Within r²SCAN molecular dynamics, the recoil ejection of HfBr from the surface of m-HfO2(-111) bearing 2.3 nm⁻² terminal and 2.3 nm⁻² bridging OH, then with Br substituted for OH at 3.1 nm⁻² (kick along the outward normal to the group HfBr as a whole with ligands that it shared with its neighbours, which has 5 Hf-O, 1 Hf-Br and 1 Br-Hf bonds to the surface and whose Hf lies 2.05 Å below the highest atom, 1.31 nm² cell at 0 K, one trajectory after a recoil of 23.82 eV) is found to have a change in potential energy ΔU at t = 13.3 fs of 1.76 eV, a change in potential energy ΔU at t = 25.3 fs of 4.14 eV, a change in potential energy ΔU at t = 38.8 fs of 6.57 eV, a change in potential energy ΔU at t = 55.3 fs of 9.14 eV, a change in potential energy ΔU at t = 73.3 fs of 12.19 eV and a change in potential energy ΔU at t = 94.3 fs of 14.67 eV.

Within r²SCAN molecular dynamics, one impact of a neutral 25 eV Ar atom on p(2×2) asymmetric-dimer model of clean Si(100) (incident at 75° from the normal, on a line that passes 0.90 Å from Si at the top and 1.96 Å from Si 0.7 Å below the top, slab at 0 K, depths below the host's highest atom, negative above it) (remark: one trajectory, not a mean) is found to have a change in potential energy ΔU at t = 1.2 fs of 0.00 eV, a change in potential energy ΔU at t = 7.1 fs of 0.07 eV, a change in potential energy ΔU at t = 13 fs of 0.25 eV, a change in potential energy ΔU at t = 19 fs of 0.50 eV, a change in potential energy ΔU at t = 25 fs of 0.58 eV and a change in potential energy ΔU at t = 31 fs of 0.41 eV.

Within r²SCAN molecular dynamics, one impact of a neutral 25 eV Ar atom on initially bare TiN(100), after adding 8.4 O per nm² (incident along the normal, aimed at a point 0.1 Å from the highest Ti atom, on a line that passes 0.10 Å from Ti at the top and 1.90 Å from O 0.2 Å above the top, slab at 0 K, depths below the host's highest atom, negative above it) (remark: one trajectory, not a mean) is found to have a change in potential energy ΔU at t = 44.8 fs of 8.87 eV, a change in potential energy ΔU at t = 63.7 fs of 10.50 eV, a change in potential energy ΔU at t = 82 fs of 14.58 eV, a change in potential energy ΔU at t = 122.3 fs of 13.21 eV and a change in potential energy ΔU at t = 246.1 fs of 9.61 eV.